Calculated properties

SiSe2 (I-42d, #122) (at 600 K) was studied in r2SCAN+rVV10, where its median free path (heat carriers) equals 16 nm, its median speed (heat carriers) equals 1.8 km/s and its median lifetime (heat carriers) equals 8.3 ps.
MoGaO3 (C2/c, #15) (at 300 K) was studied in r2SCAN+U, where its median free path (heat carriers) equals 110 nm, its median speed (heat carriers) equals 3.1 km/s and its median lifetime (heat carriers) equals 28 ps.
Within r2SCAN+rVV10, In2Te5 (I4/m, #87) (at 300 K) is found to have a median free path (heat carriers) of 50 nm, a median speed (heat carriers) of 1.4 km/s and a median lifetime (heat carriers) of 36 ps.
MnGa2S4 (P-42m) (at 600 K) was studied in r²SCAN, where its median free path (heat carriers) equals 51 nm, its median speed (heat carriers) equals 2.6 km/s and its median lifetime (heat carriers) equals 17 ps.
Within r²SCAN, CaTiB2O6 (R-3, #148) (at 300 K) is found to have a median free path (heat carriers) of 22 nm, a median speed (heat carriers) of 3.9 km/s and a median lifetime (heat carriers) of 4.7 ps.
double perovskite TaGaCa2O6 (at 600 K) was studied in r²SCAN, where its median free path (heat carriers) equals 13 nm, its median speed (heat carriers) equals 3.4 km/s and its median lifetime (heat carriers) equals 3.4 ps.
Pd2Y2O5 (P4_2/m, #84) (at 300 K) was studied in r²SCAN, where its median free path (heat carriers) equals 48 nm, its median speed (heat carriers) equals 3.8 km/s and its median lifetime (heat carriers) equals 13 ps.
IrCs2OCl5 (Cmcm, #63) (at 300 K) was studied in r2SCAN+rVV10, where its median free path (heat carriers) equals 9.9 nm, its median speed (heat carriers) equals 1.4 km/s and its median lifetime (heat carriers) equals 6.6 ps.